DFT results

| Formula | Symmetry | System | Functional | Remark | Result | experiment |
|---|---|---|---|---|---|---|
| Tl$_{2}$WCl$_{4}$Br$_{2}$ | C2/m | (001) surface, 11.4 Å film | GGA-PBEsol | - | N(E) within ~0.2 eV of E$_{F}$ 1.096 states/eV per atom | - |
| CsBr$_{3}$ (caesium tribromide) | R$\bar{3}$m | Se$_{\mathrm{Br}}$ center (2-fold site), 1 in 24 | r²SCAN | - | a 6.515 Å; c-axis length 12.44 Å; avg. dopant–NN distance (2 neighbors) 2.555 Å; relative change in volume per atom -0.138 % | - |
| PbSnS$_{2}$ | P$\bar{1}$ | - | HSE | - | computed energy gap between occupied and unoccupied states 0.193 eV | - |
| CsO3 | P21/c | (100) surface, 11.6 Å film | GGA-PBEsol | - | VBM depth below vacuum 3.70 eV | - |
| HP2-SiS2 | P21/c | - | PET-OMat-S (machine-learned potential) | - | ΔH$_{f}$ -0.65 eV/atom | SiS2 (Ibam): formation enthalpy -250.6 kJ/mol (298 K) |
| Ca$_{2}$RhAgN | P4/mmm | - | HSE | - | N(E) within ~0.4 eV of E$_{F}$ 0.311 states/eV per atom | - |
| Pb3SeTe2 | P4/nmm | (001) surface, 18.8 Å film | r²SCAN | doubtful | surface formation energy 0.21 J m⁻² | - |
| YRu$_{2}$AsP | Fmm2 | - | HSE | - | N(E) within ~0.4 eV of E$_{F}$ 0.270 states/eV per atom | - |
| Ga$_{8}$PAs$_{7}$ | Fmm2 | P$_{\mathrm{As}}^{×}$ center (site 1 of 3), 32-atom cell | HISS | - | computed largest gap near E$_{F}$ 1.953 eV; computed energy gap between occupied and unoccupied states 1.953 eV | - |
| LiTaO$_{2}$ | P6$_{3}$/mmc | (11$\bar{2}$0) surface, 7.2 Å film | GGA-PBEsol | - | CBM depth below vacuum 3.08 eV | - |
| fcc Fe | Fm-3m | Pt substituting for Fe, 1 in 27 | HSE | - | N(E) within ~0.4 eV of E$_{F}$ 0.535 states/eV per atom; spin polarization near the Fermi level -58.30 %; net spin magnetisation per cell 78.67 μB; max. atomic spin moment m$_{s}$ 3.161 μB | - |
| ScVB$_{4}$ | P6/mmm | (11$\bar{2}$0) surface, 7.6 Å film | GGA-PBEsol | - | surface formation energy 3.61 J m⁻² | - |